## amorphous Al₂O₃ with 7.2 OH/nm², reaction C3H9Si* + H2 → C3H10Si + H* at a full inhibitor layer of (diethylamino)trimethylsilane (bound by SiMe3(NEt2) + H* → SiC3H9* + C4H11N; 2.7 per nm²), 1.11 nm² cell, gas at 10 Pa
transition-state theory on r2SCAN+rVV10 results
remark: this method missed its lab check on layers' densities and losses; one patch of a glass that a learned potential made; the slab has a lower form; with estimated vibrations
log10 of the attempt frequency for reaction from the adsorbed state in s⁻¹ at 250 °C: 10.2
base-10 logarithm of the unimolecular rate constant from the adsorbed state in s⁻¹ at 250 °C: -11.4

## free-standing (001) slab of polar orthorhombic (Pca21) Hf₀.₅Zr₀.₅O₂ with 2 cation layers, polar axis c, Hf and Zr in alternate planes, with 2 H2O taken up on each face per 26 Å² cell
LDA on r2SCAN+rVV10 geometries results
remark: not checked against measurements; includes the effect of the field from its faces' net charge; it may have no barrier to the lower form; only metastable
slab energy in excess of the bulk crystal and free H₂O at 0 K, divided by the total area of both surfaces: -0.471 J/m²
energy with respect to the bulk monoclinic (P21/c) phase and isolated H₂O at 0 K: -344.9 meV per cation

## ScCpCl adsorbed on Sc/Si-terminated ScSi(010) (axes c < a < b)
rev-vdW-DF2 results
remark: the program warned about an electronic state
longest intra-adsorbate C-C bond length: 1.45 Å
internal Sc-Cl bond length of the adsorbate: 2.48 Å

## formation of adsorbed atomic Al and adsorbed N(CH₃)₃ from Al(N(CH₃)₃)* on Cu(111)
rev-vdW-DF2 results
remark: this method puts whole depositions too far uphill
surface reaction energy ΔE, each adsorbate in its own cell: 0.40 eV

## a vacancy of Sn in free-standing monolayer 1T-SnSe2
DFT-HSE06 results
remark: the same atoms are lower as another defect; depends on the cell's size; not checked against measurements
E_f (q = 0) vs. α-Sn: 3.35 eV
energy of formation when neutral, tin-rich environment: 3.35 eV
energy of formation when neutral, selenium-rich environment: 2.13 eV

## a-SiCN:H with 21 at.% H (modeled as Si₄₆N₃₂C₂₆H₂₈), reaction Si-N + NH3 → Si-NH2 + H-N of one molecule with one Si-N bond, at one 1.86 Å bond picked as typical, with the attacked Si bonded to 2 N and 2 C, and the leaving N to 3 Si at angles of 117° and 128° to the bond, in the product
r2SCAN+rVV10 results
remark: the glass is a bond-switching model; other bonds change too
Bader atomic charge Q of the attacked silicon centre: 2.81 e
leaving N Bader charge: -1.95 e
net atomic charge of the molecule's N from Bader analysis: -1.64 e
net atomic charge of the transferred H from Bader analysis: 0.38 e

## amorphous SiO₂ with 4.1 OH/nm², reaction C4H12NSi* + H2 → C4H13NSi + H* at a full inhibitor layer of bis(dimethylamino)dimethylsilane (bound by SiMe2(NMe2)2 + H* → SiC4H12N* + C2H7N; 2.1 per nm²), 1.45 nm² cell, gas at 10 Pa
transition-state theory on rev-vdW-DF2//r2SCAN+rVV10 results
remark: r2SCAN+rVV10 missed its lab check on layers' densities and losses; one patch of a glass that a learned potential made; the slab has a lower form
Arrhenius activation energy at 250 °C, relative to the adsorbed state: 2.43 eV
base-10 logarithm of the unimolecular rate constant from the adsorbed state in s⁻¹ at 250 °C: -12.1
log10 kr (reverse reaction, kr in s⁻¹) at 250 °C: -1.5
Arrhenius activation energy for desorption of the gaseous product at 250 °C: 0.53 eV
log10 of the first-order rate constant for desorption of the gaseous product in s⁻¹ at 250 °C: 11.9
log10 of the probability of reaction per gas-surface collision at 250 °C: -25.9

## orthorhombic ZrCuSi [Pnma, orthorhombic], r2SCAN structure, axes b < a < c
DFT-HSE06 results
ballistic-limit conductance per cross-sectional area, current crossing the (001) plane: 0.315 ×10¹⁵ S/m²
ballistic-limit conductance per cross-sectional area, current crossing the (100) plane: 0.456 ×10¹⁵ S/m²
ballistic-limit conductance per cross-sectional area, current crossing the (010) plane: 0.342 ×10¹⁵ S/m²
ballistic-limit conductance per cross-sectional area, current crossing the (110) plane: 0.363 ×10¹⁵ S/m²
ballistic-limit conductance per cross-sectional area, current crossing the (101) plane: 0.419 ×10¹⁵ S/m²
ballistic-limit conductance per cross-sectional area, current crossing the (011) plane: 0.341 ×10¹⁵ S/m²

## zinc-blende GeSi [F-43m], Ca on Si's site
DD-RSH-CAM results
nearest-neighbour distance dNN of Ca (neighbour: Ge), charge -2: 2.77 Å
Ca displacement from the ideal lattice site, charge state -2: 1.15 Å

## melt-quenched amorphous InGaZnO₄ (quench rate 270 K/ps), O atom (bonded to 3 In and 1 Zn; 2.85 Å from the defect) at interstitial H (charge +1; as a hydroxyl; nearest metals In at 2.4 Å, In at 2.6 Å, Zn at 2.8 Å, Zn at 2.8 Å and Ga at 2.8 Å)
HSE06 on r2SCAN geometries results
remark: such values missed their lab check; a learned potential made the glass
¹⁷O quadrupole coupling constant (C_Q): 4.17 MHz

## Mo(110) surface with a 1/2 ML (2×1) oxygen overlayer in threefold sites, C atom (bonded to 3 H and C) of intact adsorbed RuCpEt(CO)2, coverage 0.89 per nm²
r2SCAN on r2SCAN+rVV10 geometries results
Bader effective charge of carbon in the ground state: -0.01 e
C Bader charge (core-hole state, incl. hole charge): -1.10 e
screening electrons gained by the adsorbate with the core hole (Bader count, which overstates charge transfer): 0.60

## amorphous MoO3 with 4.1 OH per nm² (a model of molybdenum's native oxide), MoO2Cl2 adsorbed, 1.46 nm² cell, gas at 10 Pa
transition-state theory on HSE06-D3(BJ)//r2SCAN+rVV10 results
remark: not checked against measurements; one patch of a glass that a learned potential made
base-10 logarithm of the equilibrium fractional coverage of the intact adsorbate at 250 °C, without reactions: -6.6

## CuAu-type InGaAs₂, As-site C (CAs), In and Ga in alternate (001) planes (the real alloy is mostly random), charge -1, atom: As with 2 Ga at 2.50 to 2.57 Å and 2 In at 2.62 Å, 4.0 Å from the defect
HSE06 ΔSCF on r2SCAN geometries results
remark: such values missed their lab check; one k-point can split like atoms by about 0.3 eV
EB(As 3d) − EB(As 3d, perfect crystal): -0.30 eV

## fluorinated monoclinic HfO₂(-111) surface (18.3 F/nm²), surface O atom (bonded to 2 Hf; 3.5 Å below the adsorbate-free surface's top heavy atom) beside reacted InMe3 (split into C2H6In (on F) and CH3 (on Hf)), coverage 0.76 per nm²
r2SCAN ΔSCF on r2SCAN+rVV10 geometries results
remark: its lab check passed, but had no case like this; the surface is metastable, as it has a lower form; other products may be lower
O 1s core-electron binding energy (CEBE) from the adsorbate-free substrate's vacuum level on a scale anchored to one measured line: 536.86 eV
ΔEB(O 1s) relative to the substrate line: -0.98 eV
initial-state contribution to the substrate-referenced oxygen 1s binding-energy shift: -0.86 eV
final-state (screening) contribution to the O 1s binding energy shift from the substrate line: -0.12 eV

## elementary step CH₃CHO* + * → CH₃CO* + H* on Ir(211)
harmonic transition-state theory on r2SCAN+rVV10//rev-vdW-DF2 results
remark: the same calculation in rev-vdW-DF2 missed its lab check on barriers
200 °C forward rate constant, log10(k/s⁻¹): 13.0
300 °C forward rate constant, log10(k/s⁻¹): 13.1
400 °C forward rate constant, log10(k/s⁻¹): 13.1
log10 of the reverse rate coefficient in s⁻¹ per surface site at 300 °C, for unit coverages of the reacting species: 3.5
log10 γ at 300 °C, γ = reaction probability per gas-surface collision: 0.0

## a shorted capacitor of polar (Pca21) Hf0.5Zr0.5O2 (001) between V(110) electrodes, 8 cation planes thick, ordered alloy, bcc V strained to fit the film, abrupt single-domain model, polarization counted from cubic fluorite
r2SCAN+rVV10 results
remark: this method missed its lab check; includes any change in the interface's bonding
Φn(P away from electrode) − Φn(P toward electrode): 0.52 eV
change in electron barrier height on polarisation reversal (away from the electrode minus towards it, rescaled to a thick film): 0.58 eV
effective screening length λ: 0.047 Å

## gas-phase Rh(CH₂CHCH₂)₃···AlH(CH₃)₂ adduct formed prior to ligand exchange to RhH(CH₂CHCH₂)₂ and Al(CH₂CHCH₂)(CH₃)₂, singlet
ωB97M-V//ωB97X-D3(BJ) results
remark: not checked against measurements
enthalpy change from the free reactants at 298 K: -48.0 kJ mol⁻¹

## CH₃NCCH* on Al-terminated RuAl(100)
RPBE//rev-vdW-DF2 results
remark: the same calculation in rev-vdW-DF2 missed its lab check
ΔE_form with CH₄, NH₃ and H₂ gases as the energy reference: 4.64 eV

## planar-constrained hexagonal h-GaN with 33.3% of the cations replaced by Y, clamped to the wurtzite phase's (0001) plane at +1% biaxial strain, one quasi-random Ga32Y16N48 cell
r2SCAN+rVV10 results
mean Bader charge on Ga atoms: 1.62 e
mean Bader charge on Y atoms: 1.98 e
mean Bader charge on N atoms: -1.74 e

## [1-10](115) symmetric tilt grain boundary in C11b-type MoSi₂
DFT-PBEsol results
remark: not checked against measurements
GBE (grain boundary energy): 2.052 J/m²

## amorphous Ga-Zn oxide (Ga:Zn = 1:1), O atom (bonded to 2 Ga and 1 Zn; 3.62 Å from the defect) at an O vacancy holding one H (charge +1; as H on metal; the missing O was bonded to 2 Ga and 1 Zn; nearest metals Zn at 1.9 Å, Ga at 2.1 Å, Ga at 2.2 Å, Ga at 3.2 Å and Zn at 3.2 Å)
DFT-r2SCAN results
remark: such values missed their lab check; a learned potential made the glass
¹⁷O quadrupole coupling constant (C_Q): 4.76 MHz
ηQ: 0.52

## gas-phase reaction Zr(MeCp)2Me(OMe) + NH3 → Zr(MeCp)2(NH2)(OMe) + CH4
transition-state theory on ωB97M-V//PBE0-D3(BJ) results
remark: not checked against measurements; the barrier from the reactants' complex may be much higher
log10 of the pseudo-first-order rate constant in s⁻¹ at 100 Pa of co-reactant and 200 °C: -8.4
log10 of the pseudo-first-order rate constant in s⁻¹ at 100 Pa of co-reactant and 300 °C: -6.5
log10 of the pseudo-first-order rate constant in s⁻¹ at 100 Pa of co-reactant and 400 °C: -5.2

## CuCl⁻ + N₂ channel of dissociative attachment to CuCl(N₂) in the gas phase
CCSD(T)//ωB97X-D3(BJ) results
remark: not checked against measurements
Eth (thermochemical, 0 K): -0.12 eV

## cubic Pt₃In₇ [Im-3m, cubic], r2SCAN structure
r2SCAN + Boltzmann transport with a constant relaxation time results
remark: this method missed its lab check on Hall coefficients for a constant mean free path; the mean Hall coefficient's sign depends on the scattering that is assumed
weak-field ordinary Hall coefficient at 295 K: -1.15 ×10⁻¹⁰ m³/C

## one Ar atom on free-standing monolayer h-BN with a single B vacancy, in its physisorption well
rev-vdW-DF2 on r2SCAN+rVV10 geometries results
total spin moment Ms: 1 μB
size of the largest atomic moment that opposes the main one (in its PAW sphere): 0.38 μB
size of the largest atomic moment (in its PAW sphere): 0.52 μB

## gaseous FeH⁺, quintet, cation of: iron monohydride
ωB97X-D3(BJ) results
ZPVE: 0.117 eV
harmonic frequency: 1893 1/cm

## gaseous [Ga(OMe)]2
PBE0-D3(BJ) results
dipole moment: 0.05 D
energy of the highest occupied molecular orbital: -5.82 eV
calculated HOMO/LUMO gap, ΔEH-L: 4.99 eV
zero-point energy (ZPE): 218.3 kJ mol⁻¹
standard-state entropy at 298 K: 420 J/(mol K)
harmonic wavenumber of the strongest infrared band: 1104 1/cm

## a-InGaO (In:Ga = 1:5), Ga atom (bonded to 4 O; 3.37 Å from the defect) at an O vacancy holding one H (charge -1; as H on metal; the missing O was bonded to 3 Ga; nearest metals Ga at 1.9 Å, Ga at 2.0 Å, Ga at 2.6 Å, Ga at 3.2 Å and Ga at 3.4 Å)
DFT-r2SCAN results
remark: not checked against measurements; a learned potential made the glass; metals trap two of the electrons, and in HSE06 such forms are almost never as stable as charge +1; without the cell's charged background, about 0.2 eV higher per unit of positive charge; with the core hole its sign may differ
Ga 1s binding energy shift in the initial-state approximation, relative to the Ga mean in the pristine film: -0.22 eV
initial-state contribution to the Ga 1s binding energy shift, referenced to the same atom with no defect present: -0.08 eV

## Si(111) bearing one H per top Si atom, following adsorption of 1.7 HCl per nm², 1.15 nm² cell
r2SCAN+rVV10 results
remark: a rebuilt layer, which a real surface needn't reach; this method missed its lab check on level shifts
vacuum level shift relative to the unmodified surface, referenced to the electrostatic potential deep in the slab: 0.47 eV

## decomposition SiF₃I* → SiF₂I* + F* over Si-terminated PtSi(011), indexed with b < a < c
harmonic transition-state theory on optB88-vdW//rev-vdW-DF2 results
remark: the same calculation in rev-vdW-DF2 missed its lab check on barriers; further bonds break past the saddle
200 °C forward rate constant, log10(k/s⁻¹): 4.5
300 °C forward rate constant, log10(k/s⁻¹): 5.9
400 °C forward rate constant, log10(k/s⁻¹): 7.0
log10 of the reverse rate coefficient in s⁻¹ per surface site at 300 °C, for unit coverages of the reacting species: -3.9
log10 γ at 300 °C, γ = reaction probability per gas-surface collision: -6.7

## a-InGaZnO (In:Ga:Zn = 1:3:6), O atom (bonded to 2 Ga and 2 Zn; 2.80 Å from the defect) at an O vacancy holding two H (charge 0; as two H on metals; the missing O was bonded to 1 Ga and 3 Zn; nearest metals Ga at 1.9 Å, Zn at 2.0 Å, Zn at 2.0 Å, Zn at 2.3 Å and Ga at 3.4 Å)
HSE06 on r2SCAN geometries results
remark: such values missed their lab check; a learned potential made the glass; the sign means little, as η is near 1
¹⁷O quadrupole coupling constant (C_Q): 2.82 MHz

## wurtzite Al₀.₆₇Sc₀.₃₃N with 18.8% Zn on the cation sublattice compensated by V_N on 6.25% of N sites, stress-free, one quasi-random Al23Sc16Zn9N45 cell
r2SCAN+rVV10 results
(Z*11 + Z*22)/2 of N, mean, with axis 3 along c: -2.73 e
mean Z*33 of N (3 ∥ c): -2.91 e